Calculated properties

Ga_Al defect near the interface between amorphous Al$_{2}$O$_{3}$ and the amorphous InGa$_{3}$Zn$_{2}$O$_{8}$ beneath it, 5.1 Å deep in the a-Al$_{2}$O$_{3}$ layer measured from interface 1, bonded to 6 O by HSE06 hybrid DFT (remark: one site in one model; this method missed its lab check) => E$_{t}$ − E$_{v}$ (+1/0), a-InGa$_{3}$Zn$_{2}$O$_{8}$ 1.00 eV, conduction band minimum of amorphous InGa$_{3}$Zn$_{2}$O$_{8}$ minus the (+1/0) charge transition level 1.86 eV, E$_{t}$ − E$_{v}$ (+1/0), a-Al$_{2}$O$_{3}$ 0.65 eV, conduction band minimum of amorphous Al$_{2}$O$_{3}$ minus the (+1/0) charge transition level 4.79 eV